Simulation summary

borophosphosilicate glass (BPSG) with 3 B and 2 P atoms per 14 Si atoms (Si$_{28}$B$_6$P$_4$O$_{75}$ cell), reaction P-O + HBr → P-Br + H-O of one molecule with one P-O bond, product of attack on P bonded to 4 O at one representative 1.56 Å bond, leaving O bonded to 1 P and 1 Si, 138° bond angle at that O / r2SCAN+rVV10 (remark: the glass is a bond-switching model) / P–O distance (attacked atom to leaving atom): 3.24 angstrom / separation between the P under attack and the incoming molecule's Br: 2.14 angstrom / d(Br_molecule–H_transferred): 3.20 angstrom / d(O_leaving–H_transferred): 0.97 angstrom
phosphosilicate glass with one P to eight Si (modelled as Si32P4O74), reaction P-O + H2S → P-SH + H-O of one molecule with one P-O bond, at one 1.59 Å bond picked for a low transition state and for a low product, with the attacked P bonded to 4 O, and the leaving O to 1 P and 1 Si at an angle of 136° to the bond, at the transition state / r2SCAN+rVV10 (remark: the glass is a bond-switching model; other bonds change too; the highest of 2 saddles; a higher saddle may lie on the way) / P–O distance (attacked atom to leaving atom): 2.13 angstrom / separation between the P under attack and the incoming molecule's S: 2.10 angstrom / d(S_molecule–H_transferred): 3.75 angstrom / d(O_leaving–H_transferred): 1.94 angstrom